[B2GP-PLYP-D3(BJ)//ωB97X-D3(BJ)] F-atom loss on electron ionization of gaseous C2F5I (products: CF2ICF2⁺ + F + 2 e⁻), parent molecule: pentafluoroiodoethane (remark: this method's mean absolute error is over its lab check's limit): thermochemical threshold energy at 0 K = 13.64 eV
[rev-vdW-DF2] free-standing puckered SnSe ML with P at one Se site (remark: a shallow level, mostly set by the cell's size; depends on the cell's size; such values missed their lab check): transition level above valence band (0/-1) = 0.24 eV, transition level below conduction band (0/-1) = 0.78 eV, transition level relative to the vacuum level (0/-1) = -4.30 eV
[rev-vdW-DF2] subsurface interstitial H under the Si-terminated TaSi2(10-12) surface, 1.0 H atoms/nm², most stable site up to 2.15 Å deep: height of H above the clean surface's top atoms = -1.35 Å, distance from H to the nearest Si = 1.65 Å, distance from H to the nearest Ta = 1.97 Å, Bader charge of H = -0.58 e
[DFT-PBEsol] w-AlN, substitutional sulfur on the nitrogen site (S_{N}), charge state +1: distance from S to Al (the 3 nearest Al) = 2.20 Å, stretching force constant between S and Al (the 3 nearest Al) = 10.1 eV/Å², distance from S to Al (the 4th nearest Al) = 2.26 Å, stretching force constant between S and Al (the 4th nearest Al) = 6.9 eV/Å²
[PBEsol ΔSCF on r2SCAN+rVV10 geometries] bare NiAl (110) substrate, C atom (in CO; bonded to O, and to Ni of the surface) of reacted COS (split into CO (on Ni) and S (on Al and Ni)), surface concentration Γ = 1.08 nm⁻² (remark: not checked against measurements; other products may be lower): core-level C 1s binding-energy shift (relative to C bonded to O and S in gaseous COS, after adding the adsorbate-free surface's work function) = -4.20 eV
[scalar-relativistic MP2] neutral Ge atom interacting with a neutral Zr atom in vacuum, lowest-energy state found, with respect to the isolated atoms (remark: not checked against measurements): interaction energy (0.9 Å apart) = 229.4 eV, interaction energy (1 Å apart) = 148.4 eV, interaction energy (1.1 Å apart) = 96.80 eV, interaction energy (1.2 Å apart) = 63.16 eV, interaction energy (1.3 Å apart) = 41.15 eV, interaction energy (1.5 Å apart) = 16.38 eV
[DFT-PBEsol] pseudomorphic Re on the bare W-face of WC(0001) (remark: the same calculation in r2SCAN+rVV10 missed its lab check on wetting): energy per atom to add monolayer 3 from the unstrained bulk metal = 0.31 eV
[HSE06 on r2SCAN geometries] amorphous multicomponent oxide with In, Ga and Zn cations in a mole ratio of 1:1:2, O atom (bonded to 2 Ga and 1 Zn; 3.37 Å from the defect) at an O vacancy (charge +2; the missing O was bonded to 2 Ga and 1 Zn; nearest metals Zn at 1.9 Å, Ga at 2.2 Å, Zn at 2.5 Å, Zn at 2.6 Å and Ga at 2.9 Å) (remark: such values missed their lab check; a learned potential made the glass; includes a lasting rearrangement of the glass): quadrupole coupling C_Q of ¹⁷O = 5.49 MHz
[ωB97M-V with measured sublimation enthalpies and rev-vdW-DF2's formation energy of the solid] reaction MoH2Cp2(g) + 2 SiHCl3(g) + 2 H2(g) → MoSi2(s) + 2 CpH(g) + 6 HCl(g) (remark: this method missed its lab check): reaction enthalpy at 298 K = 2.78 eV
[LAK on r2SCAN geometries] amorphous multicomponent oxide with In, Ga and Zn cations in a mole ratio of 2:1:1, O atom (bonded to 3 In at 2.07 to 2.12 Å), quenched, defect-free, sample ID 3 (remark: such values missed their lab check; a learned potential made the glass): quadrupole coupling C_Q of ¹⁷O = 2.52 MHz
[rev-vdW-DF2] cluster of 2 ruthenium atoms on the (101) face of α-cristobalite SiO2 bearing 4.9 silicon-bound CH3 groups per square nanometer, lowest-energy structure found, unreacted with the surface (remark: the same calculation in r2SCAN+rVV10 missed its lab check; may include a change of the surface itself; rests on an intact structure that is metastable against reacting with the surface; a cluster changed between flat and heaped in this method; its magnetic state differs between methods; the flat form isn't level): binding energy per atom against isolated adatoms (positive if bound) = 1.29 eV, energy to detach one atom as an isolated adatom = 2.57 eV, energy per atom relative to the bulk metal = 4.96 eV, binding energy per atom against free atoms (positive if bound) = 2.20 eV
[harmonic transition-state theory on rev-vdW-DF2] reaction Ti(N(CH3)2)2Cl2* → Ti(N(CH3)2)2Cl* + Cl* on Si-terminated C54-TiSi2(111) (remark: this method missed its lab check on barriers): log10 of the forward rate constant in s⁻¹ (200 °C) = 4.1, log10 of the forward rate constant in s⁻¹ (300 °C) = 5.6, log10 of the forward rate constant in s⁻¹ (400 °C) = 6.7, log10 of the backward rate constant in s⁻¹ (300 °C, per site at unit coverages) = 8.6, log10 of the reaction probability per collision from the gas (300 °C) = -1.3
[HSE06 on r2SCAN+rVV10 geometries] ZrO2:Sc (Pca2₁, 6.25% cation-site substitution, 1.56% of O sites vacant for charge balance), (001) film biaxially strained by +2%, one Zr30Sc2O63 SQS, P reversal in 32 f.u., lowest path found, path unconstrained (remark: not checked against measurements; the path passes a structure below both polar states): switching barrier = 5.4 meV per formula unit
[rev-vdW-DF2] H-transfer step from adsorbed CH2NH2 to the Mo(321) surface, CH2NH2* → CHNH2* + H* (remark: this method missed its lab check): activation barrier from the adsorbed reactant = 0.75 eV
[r2SCAN+rVV10 with spin–orbit coupling] substitutional defect Ba_Mo in an unsupported 2H-MoS2 sheet one monolayer thick (remark: such values missed their lab check): transition level above valence band (-1/-2) = 1.97 eV, transition level below conduction band (-1/-2) = -0.24 eV, transition level relative to the vacuum level (-1/-2) = -4.16 eV
[DFT (r2SCAN)] antipolar orthorhombic ZrO2 (space group Pbca) with substitutional tin at 6.25% of cation sites and charge-uncompensated vacancies at 1.56% of O sites, relaxed lattice parameters and positions (zero stress), one Zr30Sn2O63 SQS, no configurational averaging (remark: not checked against measurements): energy relative to the polar Pca21 phase = -3.1 meV per formula unit
[transition-state theory on rev-vdW-DF2//r2SCAN+rVV10] hydroxylated monoclinic ZrO2(-111), with 4.5 bridging OH per nm², reaction O-H* + Ru(tmm)(CO)3 → O-Ru(CO)3(tmm·H)* (Ru(tmm)(CO)3 = tricarbonyl(trimethylenemethane)ruthenium), 1.33 nm² cell, gas at 10 Pa (remark: this method missed its lab check on sticking probabilities; a lower path may exist; the product can fall back, so it assumes a further step that takes 1 s; with estimated vibrations): log10 of the net rate per site in s⁻¹, ignoring competing reactions (150 °C) = -9.4, log10 of the net rate per site in s⁻¹, ignoring competing reactions (250 °C) = -10.2, log10 of the net rate per site in s⁻¹, ignoring competing reactions (350 °C) = -10.7, log10 of the net rate per site in s⁻¹, ignoring competing reactions (450 °C) = -11.1
[r2SCAN-D4//ωB97X-D3(BJ)] the gas-phase dissociative electron attachment e⁻ + GeMe(NH2)3 → GeMe(NH2)2 + NH2⁻ (remark: not checked against measurements): thermochemical threshold energy at 0 K = 2.93 eV
[HSE06 (partly with r2SCAN force constants) + T-matrix and Boltzmann transport] beta-Ga2O3 (#12), substitutional germanium on the gallium site (Ge_{Ga}), Ga_tet site, +1 charge state, n_def = 1×10²⁰ cm⁻³, scattering by free carriers not included, isotropic average (remark: the same calculation in r2SCAN missed its lab check on dopants that give free carriers): lattice thermal conductivity at 300 K (with only the defect's mass change) = 16.2 W/(m K)
[ωB97M-V//ωB97X-D3(BJ)] gas-phase ion-pair formation e⁻ + Mg(OH)(OMe) → Mg(OMe)⁺ + OH⁻ + e⁻ (remark: not checked against measurements): thermochemical threshold energy at 0 K = 10.25 eV
[transition-state theory on ωB97M-V//r2SCAN+rVV10] Ge(100)-(2×1), with one H on each dimer atom, reaction Ge-H* + InMe3 → Ge-InMe2* + CH4 (ligand exchange on a hydrogen-ended surface), 1.28 nm² cell (remark: not checked against measurements): log10 of the rate constant of crossing the barrier in s⁻¹ (from the adsorbed state, 300 °C) = 2.3, log10 of the rate constant of crossing the barrier in s⁻¹ (from the adsorbed state, 400 °C) = 3.8
[RPBE//rev-vdW-DF2] SiCl2F2* dissociation to SiCl2F* + F* on Si-terminated PtSi(011) (cell axes ordered b < a < c): energy of the transition state relative to the gas-phase reactant = 1.21 eV
[optB88-vdW//rev-vdW-DF2] HMe-amd adsorbed on Si-terminated CoSi2(111), HMe-amd: N,N'-dimethylacetamidine (remark: the same calculation in rev-vdW-DF2 missed its lab check on binding energies): harmonic free energy of adsorption at 10 Pa (200 °C) = -0.16 eV, harmonic free energy of adsorption at 10 Pa (300 °C) = 0.12 eV, harmonic free energy of adsorption at 10 Pa (400 °C) = 0.39 eV
[r2SCAN ΔSCF] monoclinic HfO2 (P21/c), N on O's site next to Si on Hf's site, charge -1, on the O site with 4 Hf at 2.14 to 2.25 Å, atom: Si with 3 O at 1.66 to 1.70 Å and 1 N at 1.76 Å, part of the defect (remark: such values missed their lab check; the frozen core may make Si's shifts 10 to 20% too large): core-level Si 2p binding-energy shift (relative to Si on Hf's site at charge 0) = -0.89 eV, initial-state part of the Si 2p shift (relative to Si on Hf's site at charge 0) = -0.71 eV, final-state (screening) part of the Si 2p shift (relative to Si on Hf's site at charge 0) = -0.18 eV
[LAK on r2SCAN geometries] a-In-Zn-O (cation ratio In:Zn = 1:5), O atom (bonded to 1 In and 3 Zn; 3.59 Å from the defect) at interstitial H (charge +1; as a hydroxyl; nearest metals Zn at 2.4 Å, In at 2.8 Å, Zn at 2.8 Å, Zn at 2.8 Å and In at 2.9 Å) (remark: such values missed their lab check; a learned potential made the glass; includes a lasting rearrangement of the glass): quadrupole coupling C_Q of ¹⁷O = 1.38 MHz
[rev-vdW-DF2] bare Ru(0001), ordered monolayer of the phosphonic acid C8H19O3P (R-PO(OH)2 → RPO3* + H2, R = octyl) (remark: not checked against measurements; a small difference, which magnifies errors): reaction energy per added molecule (on going from 3.17 to 3.97 per nm², negative if favourable) = -3.2 eV, reaction energy per added molecule (on going from 3.97 to 4.54 per nm², negative if favourable) = -2.4 eV
[RPBE//r2SCAN+rVV10] otherwise H-saturated 4H-SiC(11-20), reaction BH3(g) → BH2* + H* (dissociative adsorption; BH2 goes to the C atom and H to the Si atom) at two bonded surface atoms (bare Si and bare C), A = 1.07 nm² per surface cell (remark: not checked against measurements; the adsorbed state is at another site): adsorption energy before reaction (negative if bound) = -0.50 eV
[LAK ΔSCF on r2SCAN geometries] amorphous InGaZnO4 of low density (4.75 g/cm³), In atom (with a share of the trapped electrons; neighbours O at 2.13 and 2.19 Å; nearest metal Zn at 3.25 Å; 3.08 Å from the defect) at an O vacancy holding one H (charge -1; as H on metal; the missing O was bonded to 2 In and 1 Ga; nearest metals Ga at 1.9 Å, In at 2.0 Å, In at 3.1 Å, Zn at 3.1 Å and In at 3.8 Å) (remark: not checked against measurements; a learned potential made the glass; it may ionize in a larger cell; metals trap two of the electrons, and in HSE06 such forms are almost never as stable as charge +1; without the cell's charged background, about 0.2 eV higher per unit of positive charge): core-level In 3d binding-energy shift (relative to its element's mean in the defect-free film) = -0.84 eV
[rev-vdW-DF2] reaction NbH3Cp2* → NbH3(Cp)* + (Cp)* on Si-terminated NbSi2(10-12) (remark: this method missed its lab check): activation barrier from the adsorbed reactant = 0.37 eV, energy of the transition state relative to the gas-phase reactant = -1.13 eV
[optB88-vdW//rev-vdW-DF2] reaction Ti(N(CH3)2)(NH2)* → Ti(N(CH3)2)(NH)* + H* on N/Ti-terminated TiN(100) (remark: this method puts whole depositions too far uphill): reaction energy (each species adsorbed separately) = 0.61 eV
[DFT (r2SCAN)] a-In-Zn-O (cation ratio In:Zn = 1:3), O atom (neighbours Zn at 2.08 Å (which has 4 O), Zn at 2.14 Å (4 O), In at 2.14 Å (5 O), Zn at 2.18 Å (5 O), In at 2.21 Å (4 O); 2.56 Å from the defect) at an O vacancy holding one H (charge +1; as H on metal; the missing O was bonded to 2 In and 2 Zn; nearest metals Zn at 1.8 Å, In at 2.2 Å, In at 2.4 Å, Zn at 2.6 Å and Zn at 3.0 Å) (remark: such values missed their lab check; a learned potential made the glass): quadrupole coupling C_Q of ¹⁷O = 1.16 MHz, field-gradient asymmetry η = 0.62
[hybrid DFT (HSE06)] β-Si3N4, aluminum–carbon defect pair (Al_{Si}–C_{N}), charge +1, spin 1/2, on the N site with 3 Si at a mean 1.73 Å, about C1 symmetry, nucleus: Si with 4 N at 1.70 to 1.90 Å, 2.72 Å from the atom with the most spin (remark: the isotropic part lacks core polarization): isotropic ²⁹Si hyperfine coupling a = -15.1 MHz, axial ²⁹Si hyperfine coupling b (A∥ = a + 2b) = -1.95 MHz